{"compound": "Ta5NbW4", "space_group": "P4/mmm", "method": "DFT-r2SCAN", "hyperbolic spectral bandwidth Δ(ħω) [eV]": 0.00, "mean ε2 over 800–2500 nm (interband only, no Drude term)": 25}
{"compound": "YRh2Si2", "space_group": "I4/mmm", "method": "DFT-r2SCAN", "B0 [GPa]": 165}
{"compound": "Y2Co5Ge4", "space_group": "Fmmm", "method": "DFT-r2SCAN", "ρλ figure of merit along the worst transport axis [×10⁻¹⁶ Ω m²]": 34.6}
{"compound": "EuV(PO4)2", "space_group": "C2/m", "method": "r²SCAN+U", "average volume per atom [Å³/atom]": 12.3}
{"compound": "Sc6GeAs3P2", "space_group": "C2/m", "method": "DFT-r2SCAN", "barycentre of the filled part of the As 4s band referenced to the Fermi energy [eV]": -10.45, "4p orbital population per As atom (occupied states)": 4.0, "barycentre of the filled part of the As 4p band referenced to the Fermi energy [eV]": -2.33, "3p orbital population per P atom (occupied states)": 4.1, "barycentre of the filled part of the P 3p band referenced to the Fermi energy [eV]": -2.49}
{"compound": "Ag5Si2S7", "space_group": "Cc", "method": "DFT-r2SCAN", "Ag 4d partial density of states at the Fermi level per eV per Ag atom": 0.58, "Si 3p partial density of states at the Fermi level per eV per Si atom": 0.054, "S 3p partial density of states at the Fermi level per eV per S atom": 0.95}
{"compound": "ReO2Br2", "space_group": "I4/mmm", "method": "DFT-HSE06", "computed E_gap [eV]": 0.00}
{"compound": "AgCo5S8", "space_group": "F-43m", "method": "DFT-r2SCAN", "magnetisation μ0M [T]": 0.11, "spin polarization of the density of states at the Fermi level [%]": 89}
{"compound": "HfCoNiCu", "space_group": "Pmmm", "method": "DFT-r2SCAN", "average volume of hafnium atoms by Bader partitioning [Å3]": 12.2, "average volume of cobalt atoms by Bader partitioning [Å3]": 13.2, "average volume of nickel atoms by Bader partitioning [Å3]": 13.2, "average volume of copper atoms by Bader partitioning [Å3]": 12.7}
{"compound": "Cs3MoS4", "space_group": "Pnma", "method": "r²SCAN+rVV10", "zz component of the Mo electric-field-gradient tensor in its principal axis system [×10²¹ V/m²]": -9.32, "asymmetry parameter of the electric field gradient at Mo": 0.02, "abs(CQ) for Mo [MHz]": 4.96, "highest-frequency Mo NQR line [MHz]": 1.49}
{"compound": "Sr2Rh2Sn", "space_group": "Fdd2", "method": "DFT-r2SCAN", "DOS at EF [per eV per atom]": 0.62}
{"compound": "Ta3Nb4W", "space_group": "P4/mmm", "method": "DFT-r2SCAN", "reflectance (λ = 450 nm) [%]": 51, "reflectance (λ = 550 nm) [%]": 50, "reflectance (λ = 633 nm) [%]": 50, "reflectance (λ = 650 nm) [%]": 51}
{"compound": "Tl2HgCl4", "space_group": "Pbam", "method": "r²SCAN+rVV10", "zz component of the Tl electric-field-gradient tensor in its principal axis system [×10²¹ V/m²]": 4.26, "asymmetry parameter of the electric field gradient at Tl": 0.80}
{"compound": "LiRuO4", "space_group": "Cmcm", "method": "DFT-r2SCAN", "average volume per atom [Å³/atom]": 12.7}
{"compound": "AgIn2Ga", "space_group": "P4/mmm", "method": "DFT-r2SCAN", "4s orbital population per Ga atom (occupied states)": 1.4, "barycentre of the filled part of the Ga 4s band referenced to the Fermi energy [eV]": -4.81, "4p orbital population per Ga atom (occupied states)": 1.7, "barycentre of the filled part of the Ga 4p band referenced to the Fermi energy [eV]": -3.92}
{"compound": "SrY6Te8", "space_group": "Fm-3m", "method": "r²SCAN+rVV10", "elastic shear modulus [GPa]": 33.4, "E-modulus [GPa]": 83.9, "negative ratio of transverse to axial strain": 0.25, "density ρ [g cm⁻³]": 5.86, "bulk modulus [GPa]": 57.1, "universal elastic anisotropy index": 1.6}